First-principles data

formula  case  functional  remark  result
the gas-phase reaction CH2I2 → CHI2 + H  -  ωB97M(2)//PBE0-D3(BJ)  -  bond dissociation enthalpy at 298 K 405.0 kJ/mol
a-InGaZnO (In:Ga:Zn = 3:1:1)  O atom (bonded to 1 In and 2 Zn; 2.73 Å from the defect) at interstitial H (charge -1; as H on metal; nearest metals In at 1.9 Å, In at 2.0 Å, In at 2.7 Å, Zn at 2.9 Å and In at 3.2 Å)  r²SCAN  such values missed their lab check; a learned potential made the glass; usually not the lowest form at this charge; includes a lasting rearrangement of the glass  quadrupole coupling C_Q of ¹⁷O 5.66 MHz; field-gradient asymmetry η 0.72